Calculated properties

| compound | space group | system | method | remark | result | expt. |
|---|---|---|---|---|---|---|
| Si₈C₅Ge₃ | Cm, no. 8 | under uniaxial strain of +2.4% in the [001] direction, other dimensions fixed | GGA-PBEsol | - | DOS near EF (about ±0.4 eV) 0.149 states/eV per atom; E_strained − E_unstrained 6.236 meV atom⁻¹; tension-positive uniaxial stress 6.171 GPa | - |
| rocksalt CdTe | Fm-3m, no. 225 | uniaxial strain ε = -0.75% along [110] | revTPSS | - | DOS near EF (about ±0.2 eV) 0.390 states/eV per atom; average electron speed at the Fermi level 5.311 10⁵ m/s | - |
| ordered Ge₀.₂₅Si₀.₇₅ | Imm2, no. 44 | (010) plane strained biaxially by +1% | GGA-PBEsol | - | average volume per atom 21 Å³ per atom | - |
| Ta₃SbO₁₀ | P4mm, no. 99 | - | GGA-PBEsol | - | formation energy -2.3 eV/atom | - |
| Ti₃MoCN₃ | Amm2, no. 38 | (001) plane strained biaxially by -3% | MACE-MPA-0 (machine-learned potential) | - | average volume per atom 9 Å³ per atom | - |
| Hf₂SiNb₂N₅ | Immm, no. 71 | - | WC | - | calculated Eg 0.0 eV | - |
| MoW₂S₉ | Cmmm, no. 65 | under 1 GPa | r²SCAN | - | average volume per atom 27 Å³ per atom | - |
| Ge₂Sb₂Te₅ | Cm, no. 8 | - | HSE | doubtful: the gap is so narrow that the bands may be crossed or inverted | calculated Eg 0.1 eV | Ge2Sb2Te5 (hexagonal): optical gap 0.5 eV (indirect, r = 2, approximate, Tauc plot) |
| GdNi9In2 | P4/mbm | - | PBE+U | - | net magnetic moment μ 0.4 Bohr magnetons per atom | - |
| BaSr₂Sn₃O₉ | P4/mmm, no. 123 | uniaxial strain ε = +0.8% along [110] | HSE06@PBE | - | calculated Eg 2.8 eV | - |
| Cd₂SnZnO₄ | Pm, no. 6 | (001) plane strained biaxially by -2.4% | PBE+D3(BJ) | - | calculated Eg 0.3 eV | - |
| SnHfSiO6 | P2 | +3% uniaxial strain along [010], other dimensions held | HSE06@PBE | - | calculated minimum direct band gap 5.235 eV | - |
| BiAsSeTe2 | - | sheet, on the lattice of BiInSeTe2 | HSE03 | doubtful | conduction band minimum below the vacuum level 5.0 eV | - |
| Pt₆GaPb | P4/mmm, no. 123 | - | PW91 | - | DOS near EF (about ±0.2 eV) 0.506 states/eV per atom | - |
| AlBNP | P-6m2 | -3% uniaxial strain along [11-20] | PBE+D3(BJ) | - | mean transverse strain ε_trans 0.500 % | - |
| TmFe₂In | Fm-3m, no. 225 | - | GGA-PBEsol | - | bulk modulus K 90 GPa | - |
| HfTaMoC3 | P3m1 | - | MACE-MPA-0 (machine-learned potential) | - | average volume per atom 11 Å³ per atom | - |
| cubic CsPbBr₃ | - | - | HSE | - | calculated minimum direct band gap 2.493 eV | - |
| Mn2Sb2O7 | Fd-3m | - | PBE+U | - | net magnetic moment μ 0.0 Bohr magnetons per atom | - |
| YPtZn | I4mm | +1.5% shear strain between [001] and [100] | PET-MAD-S 1.6 (machine-learned potential) | - | E_strained − E_unstrained 0.247 meV atom⁻¹; shear stress 0.335 GPa | - |
| MnFeNi₄Pd₂ | P-4m2, no. 115 | - | PET-OMat-S (machine-learned potential) | - | average volume per atom 12 Å³ per atom | - |
| Cs₂RbInF₆ | Fm-3m, no. 225 | uniaxial strain ε = -1.5% along [111] | PET-OMat-S (machine-learned potential) | - | E_strained − E_unstrained 0.301 meV atom⁻¹; tension-positive uniaxial stress -0.301 GPa | - |
| AlN | - | 2D sheet, isotropic in-plane strain of -1.6% | rev-vdW-DF2 | - | calculated minimum direct band gap 3.526 eV | - |
| Sn₂CO₆ | C222, no. 21 | - | r2SCAN+D3(BJ) | - | calculated minimum direct band gap 2.296 eV | - |